Computed values

crystal; case; theory; remark; energy gained by binding H, relative to interstitial H 4.9 Å into GaN, for E_F at the GaN valence-band edge [eV]; dissociation energy to interstitial H 4.9 Å inside the GaN, Fermi level at the middle of the GaN band gap [eV]; ΔE_b (positive if bound) with respect to H_i 4.9 Å deep in the GaN, E_F = E_CBM(GaN) [eV]
Zn on Ga's site with added H near the interface of Si3N4 on the polar faces of GaN; 3.5 Å deep in GaN, interface 1, Ga-face (0001) GaN/Si₃N₄; hybrid DFT (HSE06); "one site in one model; its depth differs with its charge; not checked against measurements"; 1.05; 1.59; 1.59